{"formula": "AuPa(PO4)2", "sg": "C2/m", "xc": "r²SCAN shifted to the HSE06 gap", "refractive index at long wavelengths": 1.71, "electronic permittivity": 2.93, "refractive index at 589 nm": 1.75, "birefringence at long wavelengths": 0.038, "birefringence at 589 nm": 0.050, "Abbe number": 20}
{"formula": "CsCrP2Se3S4", "sg": "C2", "xc": "r²SCAN+rVV10", "electron mass (along b) [m_e]": 2.2, "electron mass (at 3° from a) [m_e]": 6.7, "electron mass (at 3° from the normal to the ab plane) [m_e]": 17}
{"formula": "sodium iron oxide NaFeO2", "sg": "P41212", "xc": "r²SCAN+U", "distance to the next valence band of its spin [eV]": 0.00}
{"formula": "Hf4RhZn3", "sg": "P4/mmm", "xc": "r2SCAN", "mean Bader basin volume (Hf) [Å³]": 15.7, "mean Bader basin volume (Rh) [Å³]": 21.9, "mean Bader basin volume (Zn) [Å³]": 18.6}
{"formula": "lithium bismuth manganese oxide Li3BiMnO6", "sg": "C2", "xc": "r²SCAN+U", "mean Bader basin volume (Li) [Å³]": 3.2, "mean Bader basin volume (Bi) [Å³]": 12.7, "mean Bader basin volume (Mn) [Å³]": 6.7, "mean Bader basin volume (O) [Å³]": 14.9}
{"formula": "BaLa(BO3)2", "sg": "C2/c", "xc": "r2SCAN", "plasma frequency [eV]": 1.01, "rms Fermi velocity [×10⁵ m/s]": 1.28, "resistivity times mean free path [×10⁻¹⁶ Ω m²]": 65.9, "lowest plasma frequency [eV]": 0.56, "highest plasma frequency [eV]": 1.21, "resistivity times mean free path along best axis [×10⁻¹⁶ Ω m²]": 47.7}
{"formula": "ordered K0.5Li0.5NdMo2O8", "sg": "C2/c", "xc": "r2SCAN", "mean electron effective mass [m_e]": 16.00}
{"formula": "lanthanum scandium telluride LaScTe3", "sg": "Pnma", "xc": "r²SCAN+rVV10", "formation energy [eV/atom]": -1.67}
{"formula": "ordered Pd3In0.75Al0.25", "sg": "P4/mmm", "xc": "r2SCAN", "interband ε2 (0.5 eV)": 32, "interband ε2 (0.75 eV)": 23, "interband ε2 (1 eV)": 25, "interband ε2 (1.25 eV)": 23, "interband ε2 (1.5 eV)": 30, "interband ε2 (2 eV)": 30}
{"formula": "cobalt palladium selenide CoPd2Se2", "sg": "Ibam", "xc": "r²SCAN + SOC", "magnetic anisotropy constant [MJ/m³]": 0.25, "magnetic anisotropy energy [meV per magnetic atom]": 0.12}
{"formula": "Zr2RhZn intermetallic", "sg": "P4/mmm", "xc": "r2SCAN", "field gradient Vzz (Zn) [×10²¹ V/m²]": -1.37, "field gradient's asymmetry (Zn)": 0.00, "quadrupole coupling size (Zn) [MHz]": 4.04, "highest NQR line (Zn) [MHz]": 1.21}
{"formula": "barium calcium germanide BaCa4Ge3", "sg": "P4/mmm", "xc": "r2SCAN", "states at the Fermi level [per eV per atom]": 0.36}